With binary-encounter-Bethe (BEB) theory on G0W0 levels//ωB97X-D3(BJ), we obtain for gaseous SiH3(NHtBu) (name: (tert-butylamino)silane) (remark: not checked against measurements) an electron energy at the ionization cross section maximum of 71 eV.
Calculations on a Ga atom occupying a Si lattice site neighboring a Sc atom occupying a Si lattice site (Ga<sub>Si</sub>–Sc<sub>Si</sub>) in 4H-silicon carbide (most stable geometry for each charge state) with HSEsol (remark: the pair may not be bound; not checked against measurements) yield a min eig(P<sub>ij</sub>), elastic dipole tensor, q = -2, E<sub>F</sub> − E<sub>VBM</sub> = 0 (positive for expansion) of 19.1 eV, a middle of the three eigenvalues of the elastic dipole P, charge state q = -2, Fermi level pinned at the VBM, P > 0 for expansion of 20.9 eV and a largest principal value of the elastic dipole tensor in charge state -2 with the Fermi level at the VBM (positive for lattice expansion) of 22.9 eV.
With harmonic transition-state theory on optB88-vdW//rev-vdW-DF2, we obtain for SiH<sub>2</sub>I<sub>2</sub>* dissociation into SiH<sub>2</sub>I* and I* on the Si-terminated (112) surface of tetragonal WSi<sub>2</sub> with 12.9 preadsorbed O atoms per nm² (simulation cell of 1.24 nm² in the surface plane) (remark: the same calculation in rev-vdW-DF2 missed its lab check on clean surfaces' barriers; the surface itself rearranges; it may split as it lands; may include a further rebuilding of the surface; only an estimate, as no saddle converged) a log₁₀ of the forward rate constant k<sub>f</sub> (s⁻¹) at 200 °C of -3.0, a log₁₀ of the forward rate constant k<sub>f</sub> (s⁻¹) at 300 °C of -0.2 and a log₁₀ of the forward rate constant k<sub>f</sub> (s⁻¹) at 400 °C of 1.8.
With optB88-vdW//rev-vdW-DF2, we obtain for SiI<sub>3</sub>OCH(CH<sub>3</sub>)<sub>2</sub>* → SiI<sub>2</sub>OCH(CH<sub>3</sub>)<sub>2</sub>* + I* on the Si/Ti-terminated C54-TiSi<sub>2</sub>(131) surface (lattice parameters a < b < c) (remark: the same calculation in rev-vdW-DF2 missed its lab check; it probably has a faster way to split; the top lies below the separated reactants or products) an E<sub>a</sub>,app (from the gas-phase reactant) of -2.99 eV.